We ran HISS+SOC on the (100) surface of copper indium telluride (CuInTe2) (No. 31) (film 4.4 angstroms in thickness) and found that its electron affinity χ is 3.81 eV.

We ran HISS on a sheet of WSTe (R3m) (1 layer) (remark: doubtful) and found that its electron affinity χ is 4.41 eV.

When the BaI4 (100) surface (No. 2) (film 17.2 angstroms in thickness) is calculated with r²SCAN, the electron affinity χ is 4.46 eV.

When the Hg4ZnS5 (100) surface (No. 119) (film 8.1 angstroms in thickness) is calculated with HSE06, the electron affinity χ is 4.34 eV.

We ran N12-SX on the Cs4KH5 (11-20) surface (No. 166) (film 8.6 angstroms in thickness) and found that its electron affinity χ is 0.83 eV.

When the (100) surface of KLi2SbSe4 (I-42m) (7.0 Å film) is calculated with GGA-PBEsol, the electron affinity χ is 4.18 eV.

We ran r2SCAN+D3(BJ) on an isolated sheet of magnesium iodide (MgI2) (No. 166) (2 layers thick) and found that its electron affinity χ is 2.53 eV.

When a sheet of GeI2 (P63mc) (2 layers) is calculated with r2SCAN+rVV10, the electron affinity χ is 3.65 eV.